The Ca-Hf pair (Ca_Al–Hf_Al) in corundum (aluminium oxide) (charge +2, spin 1, about C1 symmetry, nucleus: Al with 6 O at 1.79 to 2.20 Å, 2.2 Å from the atom with the most spin) was studied in r²SCAN on HSE06 geometries (remark: the isotropic part lacks core polarization), where its a_iso(²⁷Al) equals -8.71 MHz and its ²⁷Al dipolar hyperfine coupling b (A_∥ = a_iso + 2b) equals 0.16 MHz.
Within r2SCAN, O vacancy with added H near the amorphous HfO2/amorphous InGaZnO4 interface (5.7 angstroms inside the HfO2 (amorphous) from interface 1) (remark: one site in one model; a lower structure may be missing; the passivant doesn't stay bonded at the defect; includes a wider rearrangement of the stack; not checked against measurements) is found to have an energy to release H to an interstitial site 5.6 Å into amorphous HfO2, Fermi level at the VBM of amorphous InGaZnO4 of 0.14 eV, a hydrogen binding energy with respect to interstitial H 5.6 Å into amorphous HfO2 (positive = bound), Fermi level in the middle of the amorphous InGaZnO4 band gap of 0.14 eV and a binding energy versus interstitial H 5.6 Å into amorphous HfO2, positive if bound, n-type limit with E_F at the a-InGaZnO4 CBM of 0.14 eV.
An O atom (bonded to 3 Zr at 2.04 to 2.21 Å; 2.0 Å from the defect's centre; 1.0 Å into the amorphous ZrO2 from the interface) at an O vacancy (charge +1; spin moment 1 μB; 1.8 Å into the amorphous ZrO2 from the interface) in a stack of amorphous ZrO2 on amorphous Al2O3 was studied in r²SCAN ΔSCF on HSE06 geometries (remark: atoms' shifts narrowly missed their lab check; one small model of the interface; the mean of any spin-split line), where its core-level shift (CLS) of O 1s from its mean binding energy inside the pristine (defect-free) amorphous ZrO2 equals 0.47 eV.
The band of the C-O stretch of O bonded to C and Ru (2 modes per cell) at the reacting site after the step W(CO)5* → W(CO)4* + CO* (earlier: W(CO)6 dissociates at its bond to CO) on bare Ru(0001) (1.0 nm² cell) was studied in r²SCAN+rVV10 (remark: the product may have lower forms), where its average bond length for the stretching mode equals 1.227 Å and its k_∥ (Cartesian, interatomic, along the bond) equals 53.5 eV/Å².
Within HSE06 ΔSCF on r²SCAN+rVV10 geometries, a Ga atom (in C2H6Ga; bonded to 2 C, and to 2 O of the surface) of the adsorbed product of the step O-H* + GaMe3 → O-GaMe2* + CH4 on hydroxylated bixbyite In2O3(111) surface with 3.4 bridging OH groups per nm² (areal coverage of 0.56 per square nanometer) (remark: its lab check passed, but had no case like this; its calibration, in a metal, may not carry over; the product may have lower forms) is found to have a Ga 2p3/2 BE (vs. E_vac of the adsorbate-free surface, one-point calibration to experiment) of 1121.08 eV.
Within r²SCAN with half a core hole, an O atom (neighbours In at 2.22 Å (which has 6 O), In at 2.22 Å (5 O), In at 2.25 Å (6 O), In at 2.29 Å (5 O); 2.43 Å from the defect) at an O vacancy (charge +2; the missing O was bonded to 3 In; nearest metals In at 2.3 Å, In at 2.4 Å, In at 2.4 Å, In at 3.2 Å and In at 3.5 Å) in amorphous In-Zn-O with In:Zn = 5:1 (broadened by 1 eV, energy scale aligned to the experimental peak of ZnO) (remark: such values missed their lab check; a learned potential made the glass) is found to have an E_onset (O K-edge, σ = 0.25 Mb) of 531.08 eV, an O K-edge XAS intensity-weighted average energy (IWAE, 528–548 eV) of 538.22 eV, an E_peak (O K-edge XAS, peak 1 of 2) of 533.0 eV and an energy of the 2nd of 2 maxima in the oxygen K-edge X-ray absorption spectrum of 540.4 eV.
Within B3LYP-D4/C-PCM, the Si(OSiH3)2(OH)-OH + HF2⁻ + NH4⁺ reaction (aqueous, Si-O cleavage, SiO2 cluster model) (reactants plus 3 explicit H2O, preformed etchant complex conc. 1 M, associative mechanism) (remark: this method missed its lab check) is found to have a G(top) − G(bottom) at 25 °C for the two points that set the ωB97M-V barrier of 69.8 kJ mol⁻¹.
A surface O atom (bonded to H and Si, and to Mn of the adsorbate; donating an H bond to O; 0.1 Å above the adsorbate-free surface's top heavy atom) beside the adsorbed product of the step O-Mn(EtCp)* + HCOOH → O-Mn(O2CH)* + EtCpH (earlier: Mn(EtCp)2 binds at O-H and loses EtCp as EtCpH) on α-cristobalite SiO2 (101) with silanol number α_OH = 4.9 nm⁻² (single silanols) (areal coverage of 0.61 per square nanometer) was studied in HSE06 ΔSCF on r²SCAN+rVV10 geometries (remark: its lab check passed, but had no case like this; the product may have lower forms), where its O 1s BE (vs. E_vac of the adsorbate-free surface, one-point calibration to experiment) equals 537.91 eV and its O 1s BE shift from the substrate signal equals -0.04 eV.
The band of the O-H stretch of weakly hydrogen-bonded OH bonded to two Ir (one mode per cell) at the reacting site after the step H2O → OH* + H* (H2O dissociates at a bond to H) on Ir(111) (clean) (1.0 nm² supercell) was studied in r²SCAN+rVV10 (remark: the product may have lower forms), where its average bond length for the stretching mode equals 0.972 Å, its k_∥ (Cartesian, interatomic, along the bond) equals 44.9 eV/Å² and its hydrogen-bond length from H to H equals 1.97 Å.
The reaction Ge-S + NH3 → Ge-NH2 + H-S of one molecule with one Ge-S bond in amorphous GeS2 (mean over 3 typical bonds) was studied in r²SCAN on r²SCAN+rVV10 geometries (remark: barely checked against measurements; a learned potential made the glass; probably about 0.2 eV too low, to judge by coupled cluster on molecules; at some sites a higher saddle may lie on the way; at some sites it includes the molecule's move from another atom, where it may react more easily), where its E_a (from the molecule's lowest state next to the bond) equals 1.26 eV.
An O atom (bonded to N and Hf of the surface) of adsorbed atomic O on aminated monoclinic HfO2(001), with 3.8 bridging NH2 and 3.8 bridging OH per nm² (coverage 0.95 per nm²) was studied in PBEsol ΔSCF on r²SCAN+rVV10 geometries (remark: not checked against measurements; the surface is metastable, as it has a lower form; at best metastable, as a reacted form is lower; a bond of the surface opens), where its E_B(O 1s) − E_B(O 1s of O bonded to 2 H in gas-phase H2O) equals -4.07 eV.
An ordered monolayer of the amine C18H39N (R-NH2 → RNH2*, R = octadecyl) on unmodified rhenium (0001) (packing density 3.81 molecules/nm², 1 per supercell) was studied in rev-vdW-DF2 (remark: this kind of calculation missed its lab check; such changes were mostly too negative), where its overlayer-induced change in work function ΔW equals -2.65 eV.
gaseous SiH3(Me-amd) (name: (N,N'-dimethylacetamidinato)silane) was studied in binary-encounter-Bethe (BEB) theory on G0W0 levels//ωB97X-D3(BJ) (remark: not checked against measurements), where its electron-impact total ionization cross section (TICS) at 70 eV equals 20.1 Å², its electron-impact total ionization cross section (TICS) at 100 eV equals 19.4 Å², its electron-impact total ionization cross section (TICS) at 200 eV equals 15.2 Å², its electron-impact total ionization cross section (TICS) at 500 eV equals 8.85 Å² and its electron-impact total ionization cross section (TICS) at 1000 eV equals 5.34 Å².
The Ga-N pair (Ga_As–N_As) in zinc-blende gallium(III) arsenide (charge 0, spin 1, about Cs symmetry, nucleus: Ga with 4 Ga at 2.44 to 2.59 Å, part of the defect and with the most spin) was studied in r²SCAN on HSE06 geometries (remark: the ground state is unsure), where its ∫(ρ↑ − ρ↓) dV over the atom's Voronoi cell equals 0.490 electrons.
Within binary-encounter-Bethe (BEB) theory on G0W0 levels//ωB97X-D3(BJ), gaseous GaH(NMe2)2 (name: bis(dimethylamido)hydridogallium) (remark: not checked against measurements) is found to have an electron-impact total ionization cross section (TICS) at 50 eV of 19.7 Å², an electron-impact total ionization cross section (TICS) at 70 eV of 20.8 Å², an electron-impact total ionization cross section (TICS) at 100 eV of 20.3 Å², an electron-impact total ionization cross section (TICS) at 200 eV of 16.3 Å², an electron-impact total ionization cross section (TICS) at 500 eV of 9.82 Å² and an electron-impact total ionization cross section (TICS) at 1000 eV of 6.05 Å².
HfS2 [P-3m1] (1T polytype, in shear on (0001) along [2-1-10], other stresses relaxed) was studied in r²SCAN+rVV10 (remark: the indices depend on the axes' setting, which may be turned 180° about c from the usual one), where its ρv² of the slowest elastic wave under 7% shear strain equals 1.6 GPa.
An O atom (bonded to 1 In, 1 Ga and 1 Zn; 3.40 Å from the defect) at an O vacancy holding two H (charge +2; as one H on metal and a hydroxyl; the missing O was bonded to 1 In, 1 Ga and 1 Zn; nearest metals Zn at 1.9 Å, Ga at 1.9 Å, In at 2.3 Å, Ga at 3.3 Å and In at 3.7 Å) in amorphous In-Ga-Zn-O (In:Ga:Zn = 3:2:1) was studied in r2SCAN (remark: not checked against measurements; a learned potential made the glass; without the cell's charged background, about 0.2 eV higher per unit of positive charge; with the core hole its sign may differ), where its initial-state O 1s core-level binding energy shift relative to the O average in the defect-free film equals 0.32 eV and its initial-state oxygen 1s core-electron binding energy minus that of the same atom without the defect equals -0.08 eV.
Within HSE06, a near-interface V_C at the polar faces of 4H-SiC under nitrided SiO2 (3.2 Å into the 4H-SiC from interface 2, the C face, (000-1), of 4H-SiC against nitrided SiO2, at a site bonded to 4 Si) (remark: one site in one model; includes a wider rearrangement of the stack; involves a charge that breaks a bond of the interface's own; this method missed its lab check) is found to have an E_opt(-1 → -2) above E_V of 4H-SiC of 3.55 eV, a relaxation energy after the vertical transition from charge -1 to -2 of 0.44 eV, an E_opt(-2 → -1) above E_V of 4H-SiC of 2.56 eV, a relaxation energy after the vertical transition from charge -2 to -1 of 0.55 eV and a ΔQ between the relaxed geometries of charge states -1 and -2 of 1.9 amu^½ Å.
Hafnium replacing rhodium at the pure edge (1/2)⟨110⟩ dislocation in metallic rhodium [#225] (dislocation with b = 1/2⟨110⟩ lying along ⟨112⟩ in the (111) slip plane, defect–image distance 9.3 Å along the line) was studied in r²SCAN on PBEsol geometries (remark: this method missed its lab check in other metals), where its dislocation binding energy E_b (E_b > 0 means attraction) equals 0.65 eV.
Within LAK on r²SCAN geometries, an H atom (neighbours Zn at 1.65 Å (which has 3 O), Zn at 1.66 Å (3 O); nearest O at 2.59 and 2.65 Å) at an O vacancy holding one H (charge -1; as H on metal; the missing O was bonded to 1 In, 1 Ga and 2 Zn; nearest metals Zn at 1.9 Å, Zn at 2.0 Å, Ga at 2.0 Å, In at 2.2 Å and Zn at 2.8 Å) in amorphous In-Ga-Zn-O (In:Ga:Zn = 1:3:6) (remark: such values missed their lab check, which had only other elements; a learned potential made the glass; it may ionize in a larger cell; metals trap two of the electrons, and in HSE06 such forms are almost never as stable as charge +1) is found to have a quadrupolar coupling C_Q(²H) of 0.091 MHz and an asymmetry η_Q of the quadrupole coupling tensor of 0.09.
an isolated Ir adatom at a close-packed step edge of V(110) was studied in PBEsol, where its nearest-neighbor V distance at the step foot equals 2.30 Å, its Bader atomic charge at the step foot equals -1.29 e and its magnitude of the Hirshfeld spin moment at the step's foot equals 0.00 μB.
An O atom (neighbours Zn at 1.91 Å (which has 4 O), Zn at 2.06 Å (4 O), Zn at 2.07 Å (4 O), In at 2.14 Å (2 O); 3.1 Å from the defect) at an O vacancy holding one H (charge 0; as H on metal; the missing O was bonded to 2 In and 2 Zn; nearest metals In at 1.6 Å, In at 2.1 Å, Zn at 2.3 Å, Zn at 3.1 Å and Zn at 3.5 Å) in amorphous In-Ga-Zn-O (In:Ga:Zn = 5:1:6) was studied in HSE06 on r²SCAN geometries (remark: a learned potential made the glass; it may ionize in a larger cell; this form is never the stable one in HSE06), where its N_s↑ − N_s↓ in the atom's PAW sphere equals 0.006 electrons and its p-projected spin density integrated over the atomic PAW sphere equals 0.053 electrons.
the reaction Ti(N(CH3)2)2Cl2* + H* → Ti(N(CH3)2)Cl2* + HN(CH3)2* on Si-terminated C54-TiSi2(111) precovered with 13.9 H per nm² (1.36 nm² surface supercell) was studied in rev-vdW-DF2 (remark: this method missed its lab check on clean surfaces' barriers; the surface itself rearranges; the layer rearranges into a higher form than its reference, and a lower one may exist; may include a further rebuilding of the surface; the barrier may be too low, as DFT didn't follow the whole path; DFT didn't follow the whole path), where its E_act vs. separately adsorbed reactants equals 1.47 eV.
Within DD-RSH-CAM, a Nb dopant on an Al site (Nb_Al) in Al3YN4 [#8] (ordered compound, not a random alloy, Wyckoff site 2a, 4 × N at d_avg = 1.95 Å) is found to have a ZPL (h⁺ capture at q = +1) of 2.85 eV, a relaxation energy for hole capture in charge state +1 of 0.85 eV, an average phonon energy for hole capture in charge state +1 of 78 meV, a lower-bound estimate of the Huang–Rhys parameter S for hole trapping in charge state +1 of 11.0, a classical hole capture barrier (q = +1) of 1.17 eV and a PL band maximum ħω_max for radiative capture of a VBM hole in charge state +1 of 2.00 eV.